{"formula": "Zn2ZrON2", "sg": "P6_3mc, #186", "xc": "DFT-r2SCAN", "calculated minimum direct band gap [eV]": 2.45}
{"formula": "BaThAs2", "sg": "R-3m, #166", "xc": "DFT-HSE06", "calculated minimum direct band gap [eV]": 0.95, "theoretical density [g cm⁻³]": 6.79}
{"formula": "Ag3TaTe3Se", "sg": "R3m, #160", "xc": "DFT-r2SCAN", "calculated minimum direct band gap [eV]": 1.94}
{"formula": "TiV2O7", "sg": "Pa-3, #205", "xc": "DFT-r2SCAN", "calculated minimum direct band gap [eV]": 2.42}